{"compound": "an isolated pair of neutral Be and F atoms", "system": "lowest electronic state found, classical scattering by the repulsive part of the potential, Be striking F at rest, by laboratory energy", "method": "scalar-relativistic r2SCAN", "remark": "not checked against measurements", "cross-section for nuclear stopping at an energy of 147 eV [eV Å²]": 73.9, "cross-section for nuclear stopping at an energy of 442 eV [eV Å²]": 102, "cross-section for nuclear stopping at an energy of 1474 eV [eV Å²]": 114, "cross-section for nuclear stopping at an energy of 4423 eV [eV Å²]": 108}
{"compound": "gas-phase protolytic ligand exchange between TaF₅ and (CH₃)₃CNH₂ forming Ta((CH₃)₃CNH)F₄ and HF", "method": "PW6B95-D3(BJ)//ωB97X-D3(BJ)", "remark": "the same calculation in ωB97M-V missed its lab check on activation energies; the saddle lies below the separated products", "enthalpy of activation at 298 K (singlet pathway, from separated reactants) [kJ/mol]": 35.9}
{"compound": "wurtzite GaN with Zn on 33.3% of the cation sites and Nb on 16.7% of the cation sites", "system": "stress-free, one quasi-random Ga24Zn16Nb8N48 cell", "method": "r2SCAN+rVV10", "effective CN of Ga": 3.9, "average bond distance of Ga to its bonded neighbors [Å]": 1.947, "effective CN of Nb": 3.9, "average bond distance of Nb to its bonded neighbors [Å]": 1.952, "effective CN of Zn": 3.8, "average bond distance of Zn to its bonded neighbors [Å]": 2.018}
{"compound": "baddeleyite (zirconia)", "system": "C at the Zr position", "method": "DD-RSH-CAM", "trap level Et − Ev (0/2-) [eV]": 5.48, "trap depth Ec − Et (0/2-) [eV]": 0.81}